Calculations on aqueous-phase rupture of the Ge–O linkage in Ge(OH)3-OSiH3, a cluster mimicking the oxide on SiGe, by the HF2⁻ anion (3 further explicit waters, etchant at 1 mol/L, associative path) with ωB97M-V/C-PCM//B3LYP-D4 (remark: this method missed its lab check; the change with temperature is unreliable) yield a log10 of the Eyring rate per bond in s⁻¹ (80 °C, 1 mol/L of etchant) of 6.9.
With HSE06, we obtain for interstitial Co in 2H-WS2 (P63/mmc) (remark: a lower state may be missing; this method missed its lab check) a highest stable charge of 1 e and a lowest stable charge of -1 e.
Calculations on a Ga atom (bonded to 4 O at 1.80 to 1.88 Å) (the lower in coupling of 2 such) in amorphous In-Ga-Zn oxide (In:Ga:Zn = 2:2:1) (defect-free, quenched sample 6) with r²SCAN with semicore states (remark: such values missed their lab check; a learned potential made the glass) yield a quadrupole coupling C_Q of ⁷¹Ga of 15.9 MHz.
Calculations on an In atom (neighbours O at 2.13, 2.24, 2.24, 2.24 and 2.36 Å; H at 1.78 Å; nearest metal In at 3.16 Å; 1.78 Å from the defect) at an O vacancy holding two H (charge 0; as two H on metals; the missing O was bonded to 4 In; nearest metals In at 1.8 Å, In at 2.4 Å, In at 2.5 Å, In at 3.1 Å and In at 3.7 Å) in non-crystalline In2O3 with r²SCAN ΔSCF (remark: not checked against measurements; a learned potential made the glass) yield a core-level In 3d binding-energy shift (relative to its element's mean in the defect-free film) of -0.30 eV.